Computed values

We ran ωB97M-V//ωB97X-D3(BJ) on the gas-phase DEA reaction WCl$_{4}$Br + e⁻ → WCl$_{3}$Br + Cl⁻ (remark: not checked against measurements) and found that its 0 K thermochemical limit for the reaction is -0.96 eV.